DFT results

When a (20-1)-oriented surface of La2Ni5B4 (space group C2/m) (B termination above La) is calculated with DFT-r2SCAN, the directionally averaged tensile surface stress is 2.3 N/m.
We ran r²SCAN+rVV10 on the (001) surface of Y6AsP2Te3 (space group C2/m) (ending in half a plane of Te over 3 Y) and found that its directionally averaged tensile surface stress is 0.8 N/m.